LaGa2Cu3O6 [C2/m] by HSE06 (remark: doubtful: the cell and its end members may not have kept one structure) -> ΔE_mix vs. R-3m LaCuO2 and R-3m GaCuO2 98.82 meV per atom